PBE+D3(BJ) gives an atomically thin sheet of Hf3TiS8 [P-3m1, No. 164] (1 layer) an E_vac − E_CBM of 5.5 eV.
r2SCAN meta-GGA predicts that A15 Cr3Ir has a DOS near EF (about ±0.4 eV) of 1.333 states/eV per atom.
HSE06@PBE gives an atomically thin sheet of Sn8TeS3Se4 an E_vac − E_CBM of 3.1 eV.
PBE+D3(BJ) gives an atomically thin sheet of Hf2SSe2Te [Pm, No. 6] (3 layers) a cleavage energy of 0.4 J/m².
DFT (PBE) predicts that the (110) surface plane of Fe2CoPd [P4/mmm, No. 123] (7.8 Å film) has a surface energy γ of 2.0 J/m².
PET-MAD-S 1.6 (machine-learned potential) gives Al5GaP3As3 [Cm, No. 8] an average volume per atom of 22 A^3/atom.
revPBE+D3(BJ) gives V_Cd[0] (site 3 of 6) in Cd6SSe4Te [P3m1, No. 156] (36-atom cell) (remark: doubtful) a total spin moment per cell of 0.214 Bohr magnetons and a highest spin magnetic moment among all atomic sites of 0.039 Bohr magnetons.
PET-OMat-S (machine-learned potential) predicts that the (100) surface plane of FeCoNi [Imm2, No. 44] (6.2 Å film) has a surface energy γ of 2.4 J/m².
DFT (PBEsol) predicts that the (110) surface plane of Fe2CoNi [P4/mmm, No. 123] (6.1 Å film) has a workfunction of 5.0 eV.
DFT (PBE) gives Si5C3Ge2 [P3m1, No. 156] a lattice parameter along the a axis of 3.283 angstrom and a c lattice constant of 14.87 angstrom.
DFT (PBEsol) gives S_N in Sr2CN2Cl2 [C2/m, No. 12] (25% S) a total spin moment per cell of 1 Bohr magnetons and a highest spin magnetic moment among all atomic sites of 0.187 Bohr magnetons.
PBE+D3 gives the (11-20) surface plane of In2Ga2P3As [R3m, No. 160] (8.2 Å film) an E_vac − E_CBM of 3.9 eV.
SevenNet-l3i5 (machine-learned potential) predicts that the (101) surface of KFe2As2 [I4/mmm] (7.2 Å film) has a surface energy γ of 0.8 J/m².
r2SCAN+D3(BJ)-ATM predicts that N_O (next to 3 In and 1 Zn) in indium gallium zinc oxide (InGaZnO4) [R3m, No. 160] (1 in 16) has a total spin moment per cell of 1 Bohr magnetons and a highest spin magnetic moment among all atomic sites of 0.485 Bohr magnetons.
optB88-vdW predicts that an atomically thin sheet of Al2SeS [P63mc, No. 186] (2 layers) has an effective mass of electrons of 0.51 m₀.
PET-OMat-S (machine-learned potential) gives the (100) surface of LaGeSn [I-4m2] (4.3 Å film) a surface energy γ of 0.6 J/m².